Crystal & Functional & Remark & Result \\
\hline
single Ru adatom on W(110) with Sb in a quarter of its top layer & transition-state theory on RPBE with r²SCAN+rVV10's prefactor & not checked against measurements; the adatom is metastable, as it's lower once it enters or rearranges the surface; the adatom is partly embedded, or the surface buckles under it; the added element's arrangement is assumed; the prefactor is assumed, and may be tenfold off & exchange rate per path with a surface atom at 25 °C 2.1e+10 s⁻¹; exchange rate per path with a surface atom at 100 °C 5.5e+10 s⁻¹ \\
a single Mo adatom on Mo(110) with Ga in a quarter of its top layer & transition-state theory on PBEsol with r²SCAN+rVV10's prefactor & not checked against measurements; the added element's arrangement is assumed; the prefactor is assumed, and may be tenfold off & exchange rate per path with a surface atom at 25 °C 8.9e-06 s⁻¹; exchange rate per path with a surface atom at 100 °C 0.029 s⁻¹; exchange rate per path with a surface atom at 250 °C 300 s⁻¹; exchange rate per path with a surface atom at 400 °C 50000 s⁻¹ \\